gas-phase reaction of GaF₃ with (CH₃)₂NNH₂ to form Ga(CH₃N(CH₃)NH)F₂ by proton transfer and HF elimination / ωB97X-D3(BJ) / d(Ga-F) for the reacting bond of reactant 1: 1.73 Å / MBO of the reacting Ga–F bond in reactant 1: 1.06 / Ga Hirshfeld charge (first reactant): 0.83 e / R_H–N (reacting bond in reactant 2): 1.01 Å / Mayer bond order of the reacting H-N bond in the second reactant: 0.99